First-principles data

* cubic Y2O3 (Ia-3), Ti on Y's site, on the Y site with 6 O neighbours at a mean 2.28 Å, net spin 1 μB at charge +2 and 0 μB at charge +1, in a metastable form at charge +1: HSE06 hybrid DFT (remark: the host also self-traps holes; such energies were too low in their lab check) vertical excitation energy from the VBM to the defect level, initial charge state +2 1.77 eV
* β-silicon nitride, vacancy-carbon pair (VN–CN), N sites with 3 Si ligands, mean bond length 1.74 Å, and 3 Si ligands, mean bond length 1.74 Å, net spin moment 0 μB when the charge is -2 and 1 μB when it is -3: DD-r²SCAN (remark: the pair isn't bound at some charges; such values missed their lab check) vertical absorption energy for exciting an electron from the defect at charge -3 to the conduction band 1.76 eV, vertical emission energy for radiative capture of a hole by the defect in charge state -3 5.19 eV
* monoclinic HfO2 (P21/c), Si on Hf's site next to W on Hf's site, net spin 2 μB at charge -2 and 1 μB at charge -3, in a metastable form at charge -2: HSE06 hybrid DFT (remark: the pair isn't bound at some charges; such energies were too low in their lab check) vertical absorption energy for exciting an electron from the defect at charge -3 to the conduction band 1.09 eV
* rhombohedral perovskite LAO, cobalt dopant on an aluminum site (CoAl), spin magnetic moments of 3 and 2 μB in charge states -1 and -2, respectively: DD-r²SCAN (remark: a lower electronic state was found; such values missed their lab check) vertical absorption energy for exciting an electron from the defect at charge -2 to the conduction band 1.41 eV, vertical emission energy for radiative capture of a hole by the defect in charge state -2 4.83 eV
* bixbyite indium(III) oxide (Ia-3), vacancy-zinc pair (VIn–ZnIn), first In site 6-coordinate by O, mean 2.18 Å, second In site 6-coordinate by O, mean 2.19 Å, spin-only moments 0 μB (charge -2) and 1 μB (charge -3), charge -2 in a higher-lying local minimum: r2SCAN meta-GGA (remark: one charge is never the lowest (negative U); a lower electronic state was found; the pair isn't bound at some charges; such energies were too low in their lab check) vertical absorption energy for exciting an electron from the defect at charge -3 to the conduction band 1.36 eV
* InGaZnO4 (P2/m), Mg on Zn's site next to N on O's site, with its cations ordered, on the O site with 2 Ga + 2 Zn neighbours at a mean 2.03 Å, net spin 1 μB at charge 0 and 0 μB at charge -1: HISS (remark: the pair isn't bound at some charges; such values missed their lab check) vertical absorption energy for exciting an electron from the defect at charge -1 to the conduction band 2.66 eV, vertical emission energy for radiative capture of a hole by the defect in charge state -1 1.38 eV
* sinoite (disilicon dinitride oxide), bismuth dopant on a silicon site (BiSi), net magnetization 1 μB (q = -2), 0 μB (q = -3), metastable geometry for q = -2: r2SCAN meta-GGA (remark: it has rearranged away from the named sites; one charge is never the lowest (negative U); the same atoms are lower as another defect; such energies were too low in their lab check) vertical absorption energy for exciting an electron from the defect at charge -3 to the conduction band 2.00 eV, vertical emission energy for radiative capture of a hole by the defect in charge state -3 3.63 eV
* β-gallium(III) oxide (C2/m), vacancy-carbon pair (VO–CO), first O site 3-coordinate by Ga, mean 1.91 Å, second O site 4-coordinate by Ga, mean 2.01 Å, spin-only moments 1 μB (charge +1) and 0 μB (charge 0), charge 0 in a higher-lying local minimum: DD-r²SCAN (remark: one charge is never the lowest (negative U); such values missed their lab check) vertical absorption energy for exciting an electron from the defect at charge 0 to the conduction band 2.31 eV
* HZO (Pc), vacancy-yttrium pair (VO–YZr), 1Hf+2Zr-coordinated O site (mean 2.11 Å), net spin polarization 1 μB in the +2 charge state and 0 μB in the +1 charge state: r2SCAN meta-GGA (remark: one charge would lose its carrier to a band; the host also self-traps holes; such energies were too low in their lab check) vertical excitation energy from the VBM to the defect level, initial charge state +2 0.91 eV
* quartz (silica) (P3221), hydrogen-sulfur pair (H_i–S_O), net magnetization 0 μB (q = +1), 1 μB (q = 0), metastable geometry for q = 0: HSE06 hybrid DFT (remark: one charge is never the lowest (negative U); such energies were too low in their lab check) vertical absorption energy for exciting an electron from the defect at charge 0 to the conduction band 6.32 eV, vertical emission energy for radiative capture of a hole by the defect in charge state 0 1.50 eV
* wurtzite GaN (P63mc), Sn on Ga's site next to interstitial H, net spin 1 μB at charge +1 and 0 μB at charge 0, in a metastable form at charge 0: r2SCAN meta-GGA (remark: one charge is never the lowest (negative U); such energies were too low in their lab check) vertical absorption energy for exciting an electron from the defect at charge 0 to the conduction band 1.54 eV, vertical emission energy for radiative capture of a hole by the defect in charge state 0 0.83 eV, vertical excitation energy from the VBM to the defect level, initial charge state +1 2.32 eV